DFT results

Within r2SCAN meta-GGA, SrMg2Ag2 in I4/mmm is found to have a bulk elastic modulus of 43 GPa. Within MACE-MPA-0 (machine-learned potential), Sc2CoGa2 in Amm2 is found to have a bulk elastic modulus of 82 GPa. Within MACE-MPA-0 (machine-learned potential), ThSnSe3 in P21/m is found to have a bulk elastic modulus of 36 GPa. Nb2Co8NiAl in P3m1 was studied in SevenNet-0 (machine-learned potential), where its bulk elastic modulus equals 177 GPa.